First-principles data

PBEsol on HSE06 geometries gives a Ta dopant on an Al site in wurtzite AlN (charge +1, spin 1/2, about Cs symmetry, nucleus: N with 3 Al at 1.91 Å and 1 Ta at 2.08 Å, 2.08 Å from the atom with the most spin) a ¹⁴N isotropic hyperfine coupling constant of -3.11 MHz, a dipolar hyperfine coupling T of ¹⁴N (A∥ = A_iso + 2T) of 2.16 MHz, a ¹⁴N NQCC of -0.47 MHz and a net spin within the atom's Voronoi cell of 0.064 electrons.